bare (110) face of RuAl, surface Ru atom (bonded to 6 Al and 4 Ru, and to N of the adsorbate; 0.2 Å above the adsorbate-free surface's top heavy atom) beside intact adsorbed NMe3, adsorbate coverage of 1.00 per nm² by RPBE ΔSCF on r2SCAN+rVV10 geometries (remark: its lab check passed, but had no case like this) → XPS chemical shift of Ru 3d5/2 from the substrate component 0.16 eV